Simulation summary

* Tl2Ag2Mo9Se11 in C2/c: HSE06 energy of formation -0.57 eV/atom
* Ba2CaSb2 in No. 14, temperature: 300: Boltzmann equation in PET-MAD, on a structure that the potential relaxed and DFT didn't mean lattice thermal conductivity at 300 K by the Boltzmann equation in a learned potential 0.67 W/(m K), lattice thermal conductivity in its best direction at 300 K by the Boltzmann equation in a learned potential 0.75 W/(m K), lattice thermal conductivity in its worst direction at 300 K by the Boltzmann equation in a learned potential 0.58 W/(m K), ratio of the best direction's lattice thermal conductivity to the worst's at 300 K by the Boltzmann equation in a learned potential 1.28, mean lattice thermal conductivity with one isotope of each element at 300 K by the Boltzmann equation in a learned potential 0.67 W/(m K), mean width of the phonons, as a share of their frequency, at 300 K by the Boltzmann equation in a learned potential 2.12 %